BaHg2CTe in P3m1
functional: vdW-DF-C09
electronic DOS in a window of about ±0.2 eV centered on the Fermi energy: 0.043 states/eV per atom